tetragonal SrBa3F8 (I4/mmm) by TDDFT on the F centre (PBE0, in an embedded cluster) → mean F-center absorption energy (TDDFT) 2.36 eV, TD-DFT energy of the lowest component of the F-centre absorption band 2.08 eV, F-centre absorption band splitting by time-dependent density functional theory 0.52 eV
orthorhombic RuDySi2 (Immm) by r2SCAN (remark: 4f moments left out) → magnetic moment per atom 0.0 μB per atom
Ge3Mo2O12 (C2/c) by r2SCAN+rVV10 → bulk modulus B_0 97 GPa
orthorhombic BiSc3As (Pnma) by r2SCAN → mean atomic volume 23 Å3/atom